aqueous [Ni(C2H3N3)(H2O)5]²⁺ ion, octahedral, triplet, ligand bound by 1 ring N, protonated at ring N; ligand, in any protonation state: 1,2,4-triazole | B3LYP-D4/C-PCM with 12 explicit outer waters | mean Ni–N_ring bond distance 2.054 angstrom | mean bond length ⟨Ni–Ow⟩ 2.119 angstrom | number of H-bonds donated to outer-shell waters 10 | number of hydrogen bonds accepted from outer-sphere water molecules 6